Calculated properties

At the r²SCAN level, ordered Si-for-Ge substitution (1 per 2 Ge sites) in Ge [Fd-3m, no. 227] (charge-neutral GeSi cell with F-43m symmetry, under [111] uniaxial tensile stress, remaining stresses zero) shows a separation of the germanium–silicon neighbours most extended by the load at 0% applied tensile strain of 2.402 Å, a separation of the germanium–silicon neighbours most extended by the load at 1% applied tensile strain of 2.417 Å, a separation of the germanium–silicon neighbours most extended by the load at 2.5% applied tensile strain of 2.441 Å, a separation of the germanium–silicon neighbours most extended by the load at 5% applied tensile strain of 2.487 Å, a separation of the germanium–silicon neighbours most extended by the load at 7.5% applied tensile strain of 2.537 Å and a separation of the germanium–silicon neighbours most extended by the load at 10% applied tensile strain of 2.593 Å.